- MoF5 on CH3-precovered Mo(110) (7.1 CH3/nm²), 1.12 nm² of surface per periodic cell: rev-vdW-DF2 (remark: this method missed its lab check on clean surfaces; the layer rearranges into a higher form than its reference, and a lower one may exist; an adsorbed state may be short-lived; it may split as it lands) adsorption energy relative to that on the clean surface (positive = destabilized) 1.39 eV
- Al(CH3)3 on Al/Co-terminated CoAl(110) in the presence of preadsorbed PF3 (3.3 × 10¹⁴ cm⁻²), 0.91 nm² of surface per periodic cell: rev-vdW-DF2 (remark: this method missed its lab check on clean surfaces; it may split as it lands; an adsorbed state may be short-lived) adsorption energy relative to that on the clean surface (positive = destabilized) 0.44 eV
- OOH on O-precovered Ru(0001) (11.8 O/nm²), 1.02 nm² of surface per periodic cell: rev-vdW-DF2 (remark: this method missed its lab check on clean surfaces; an adsorbed state may be short-lived; a bond is so stretched that an adsorbate may be little more than its pieces; includes a transfer of charge that depends on the cell, and is probably overstated) adsorption energy relative to that on the clean surface (positive = destabilized) 0.77 eV
- AlH(CH3) adsorbate on Al/Ni-terminated NiAl(110) with a preadsorbed iPr-amd density of 1.2 nm⁻², 1.64 nm² cell, iPr-amd: N,N'-diisopropylacetamidinate: rev-vdW-DF2 (remark: this method missed its lab check on clean surfaces; the clean surface's cell may differ in width) adsorption energy relative to that on the clean surface (positive = destabilized) -0.08 eV
- N2H4(ads) on Rh(111) at a preadsorbed hfac coverage of 1.3 nm⁻², 1.57 nm² cell, hfac: hexafluoroacetylacetonate: r²SCAN+rVV10//rev-vdW-DF2 (remark: the same calculation in rev-vdW-DF2 missed its lab check on clean surfaces; the slab's lower magnetic state isn't used; the clean surface's cell may differ in width) adsorption energy relative to that on the clean surface (positive = destabilized) -0.61 eV
- Al(C2H5)3 adsorbed on Al-terminated θ-CuAl2(001) precovered with 6.2 I per nm², 1.46 nm² cell: RPBE//rev-vdW-DF2 (remark: the same calculation in rev-vdW-DF2 missed its lab check on clean surfaces; it binds differently on the clean surface) adsorption energy relative to that on the clean surface (positive = destabilized) 0.28 eV
- Al(CH3)2Cl adsorbed on Al-terminated Al3Ta(110) precovered with 8.6 CH3O per nm², 1.4 nm² cell: optB88-vdW//rev-vdW-DF2 (remark: the same calculation in rev-vdW-DF2 missed its lab check on clean surfaces; an adsorbed state may be short-lived; the layer has a lower arrangement that the search missed; it binds differently on the clean surface) adsorption energy relative to that on the clean surface (positive = destabilized) 0.85 eV
- Al(N(CH3)2)3 adsorbed on Al-terminated RuAl(100) precovered with 1.9 dmbd per nm², 1.61 nm² cell, dmbd: 2,3-dimethylbutadiene: r²SCAN+rVV10//rev-vdW-DF2 (remark: the same calculation in rev-vdW-DF2 missed its lab check on clean surfaces; it binds differently on the clean surface) adsorption energy relative to that on the clean surface (positive = destabilized) 2.36 eV